[r2SCAN meta-GGA] Cs2BeO2 (C2/m), (010) facet, 8.8 Å film: ionization potential (IP) = 3.13 eV
[HSE06 hybrid DFT] ScAgTe2O8 (Cmmm), (010) facet, 3.6 Å film: ionization potential (IP) = 6.40 eV
[r2SCAN meta-GGA] BaCdS2 (Pnma), (001) surface, 20.7 Å film: ionization potential (IP) = 6.05 eV
[TASK] CaBiO2I (I4mm), (100) facet, 9.9 Å film: ionization potential (IP) = 4.12 eV
[HISS] TiSn4Se10, 2D sheet: ionization potential (IP) = 6.62 eV
[r2SCAN meta-GGA] SrBeSbH (P3m1), (11-20) surface, 8.4 Å film: ionization potential (IP) = 4.45 eV
[r2SCAN+D3(BJ)] Hg3Zn2Te5 (Imm2), (010) surface, 11.2 Å film: ionization potential (IP) = 5.14 eV
[HSE03] CuAlSTe (Cc), (010) facet, 4.0 Å film: ionization potential (IP) = 6.00 eV